First-principles data

* MgMnRh₄Al₂ (P4/mmm, tetragonal): DFT-r2SCAN states at the Fermi level per eV per atom of its element (Mn 3d) 0.39, states at the Fermi level per eV per atom of its element (Rh 4d) 0.55, states at the Fermi level per eV per atom of its element (Al 3p) 0.16
* ScIrSi (P6̄2m, hexagonal): DFT-r2SCAN states at the Fermi level per eV per atom of its element (Sc 3d) 0.31, states at the Fermi level per eV per atom of its element (Ir 5d) 0.25, states at the Fermi level per eV per atom of its element (Si 3p) 0.14
* Sr₂TiMoO₆ (Pmmm, orthorhombic): r2SCAN+U states at the Fermi level per eV per atom of its element (Sr 4d) 0.009, states at the Fermi level per eV per atom of its element (Ti 3d) 0.010, states at the Fermi level per eV per atom of its element (Mo 4d) 0.40, states at the Fermi level per eV per atom of its element (O 2p) 0.033
* YCo₂B₂ (P1̄, triclinic): DFT-r2SCAN states at the Fermi level per eV per atom of its element (Y 4d) 0.42, states at the Fermi level per eV per atom of its element (Co 3d) 0.57, states at the Fermi level per eV per atom of its element (B 2p) 0.15